r2SCAN with HSE06 band edges predicts that Zn on Ga's site in Ba2MgGa2P4 in C2/m (in the growth that favours it most) has an energy of formation for net charge +1 with the electron chemical potential at the VBM of -0.54 eV and an energy of formation for net charge -1 with the electron chemical potential at the VBM of 0.55 eV.
r2SCAN with HSE06 band edges gives C replacing N in N$_6$Sr$_5$Ti$_2$ in C2/c, monoclinic (8f position, fractional coordinates 0.21, 0.1, 0.43, synthesis conditions most favouring the defect) an energy of formation for net charge +1 with the electron chemical potential at the VBM of 2.24 eV, an energy of formation for net charge 0 with the electron chemical potential at the VBM of 2.55 eV and an energy of formation for net charge -1 with the electron chemical potential at the VBM of 3.81 eV.